crystal; space group; theory; mean distance from the Ni site to its 7 nearest neighbours [Å]
Ti3NiSi4; Pm; GGA-PBEsol; 2.447